Computed values

Crystal, Case, Theory, Remark, Energy (enthalpy) relative to AbA BcB stacking [meV per unit cell], Interlayer spacing between the facing atomic planes [Å]
"two MoSSe layers stacked halfway between AbA BcB and AbA CaC, the top one S-Mo-Se and the bottom one Se-Mo-S from below", "1 GPa out-of-plane compression, bottom-to-top site notation, anions capitalized", r²SCAN+rVV10, not checked against measurements, 21.82, 3.048